crystal; case; method; remark; decadic logarithm of the reactive sticking coefficient at 300 °C in the absence of blocking by the layer
dissociation of adsorbed IrH(CO)4 into adsorbed Ir(CO)4 and H on CO-precovered Ir(111) (5.8 CO per nm²); cell cross-section 1.03 nm^2; harmonic transition-state theory on optB88-vdW//rev-vdW-DF2; "the same calculation in rev-vdW-DF2 missed its lab check on clean surfaces' barriers; the layer rearranges into a higher form than its reference, and a lower one may exist; only an estimate, as no saddle converged; may be too fast, as any rise to the separated fragments isn't counted"; 0.0
reaction Ti(N(CH3)2)3(Cp)* → Ti(cyclo[CCHCHCHCH])(N(CH3)2)3* + H* on Si-terminated C54-TiSi2(111) precovered with 8.8 Cl per nm²; cell cross-section 1.82 nm^2; harmonic transition-state theory on r2SCAN+rVV10//rev-vdW-DF2; "the same calculation in rev-vdW-DF2 missed its lab check on clean surfaces' barriers; the surface itself rearranges; counts from the reactant's rearranged layer; the top may be too high, as its layer is in a higher form than the reactant's; may include a further rebuilding of the surface; may be too fast, as any rise to the separated fragments isn't counted"; -22.1